Computed values

Calculations on a surface Hf atom (bonded to 6 O, and to F of the adsorbate; 3.0 Å below the adsorbate-free surface's top heavy atom) beside reacted HF (split into F (on Hf) and H (on O)) on amorphous HfO2 surface at a coverage of 6.7 OH per nm² (coverage 0.84 per nm²) with PBEsol ΔSCF on r2SCAN+rVV10 geometries (remark: its lab check passed, but had no case like this; one small patch, and a learned potential made the glass; its calibration, in a metal, may not carry over; other products may be lower; less sure for a transition metal in a compound) yield a Hf 4f7/2 binding energy (referenced to the vacuum level of the adsorbate-free surface, calibrated to one measured line) of 20.75 eV. With harmonic transition-state theory on optB88-vdW//rev-vdW-DF2, we obtain for the reaction CHCHCHCC* → CHCHCC* + CH* on Cu(111) (remark: the same calculation in rev-vdW-DF2 missed its lab check on barriers) a lg(k_fwd/s⁻¹) at 200 °C of -5.0, a lg(k_fwd/s⁻¹) at 300 °C of -1.9, a lg(k_fwd/s⁻¹) at 400 °C of 0.3 and a 300 °C reverse rate constant per site at unit coverages, log10(k/s⁻¹) of 9.7. Calculations on a niobium interstitial (Nb_{i}) in diamond cubic Si (Fd-3m) (net spin 2 μB at charge +1 and 1 μB at charge 0) with DD-r2SCAN + one-dimensional multiphonon theory with HSE06 coupling (remark: from an extrapolated curve; other routes probably dominate; such values missed their lab check badly, and real capture can be far faster) yield an electron capture cross-section σ_n at 300 K via direct multiphonon emission, defect charge q = +1 before capture of 5e-22 cm² and a direct MPE hole capture cross section at 300 K (initial charge 0) of 9.4e-23 cm². Calculations on the Pd adatom on the Fe2P-type Pd2Si(10-11) surface with Pd termination (ideal cut, lowest-energy termination) with RPBE + transition-state theory with r2SCAN vibrations (remark: the same calculation in r2SCAN missed its lab check on pure metals' adatoms; the vibrations may not be converged with the k-points; the crystal distorts easily, so it may depend on the cell; may be far off, as the crystal is nearly unstable; the path runs obliquely to this direction) yield a lg D_defect (D in cm²/s, 300 °C, ⊥ [010]) of -10.2. Calculations on MoO2(HCl)(NH)* → MoO2(NH)* + HCl* on the Mo/N-terminated β-Mo2N(001) surface with r2SCAN+rVV10//rev-vdW-DF2 (remark: this method puts whole depositions too far uphill) yield a reaction energy at infinite separation of the adsorbed species of -0.10 eV. Calculations on SiH4 adsorbed on fluorinated rutile TiO2(110), with 5.2 terminal F and 5.2 bridging F per nm² (coverage 0.87 per nm², intact) with RPA+rSE@PBEsol//r2SCAN+rVV10 (remark: not checked against measurements; depends on the slab's thickness; the surface is metastable, as it has a lower form; at best metastable, as a reacted form is lower in r2SCAN+rVV10) yield an adsorption energy, negative when adsorption is favourable of -0.19 eV. Calculations on the gas-phase dissociative ionization e⁻ + Si(vinyl)F3 → Si(vinyl)F2⁺ + F + 2 e⁻ with CCSD(T)//ωB97X-D3(BJ) (remark: not checked against measurements) yield a 0 K thermochemical limit for the reaction of 14.54 eV. Calculations on an O atom (bonded to 1 In, 1 Ga and 1 Zn; 3.09 Å from the defect) at an O vacancy (charge +2; the missing O was bonded to 1 In and 2 Ga; nearest metals In at 2.3 Å, Ga at 2.5 Å, Zn at 2.9 Å, Ga at 3.1 Å and Ga at 3.5 Å) in amorphous InGaZnO4 with a low mass density of 5.53 g cm⁻³ with HSE06 on r2SCAN geometries (remark: such values missed their lab check; a learned potential made the glass; the sign means little, as η is near 1) yield a ¹⁷O C_Q of 4.86 MHz.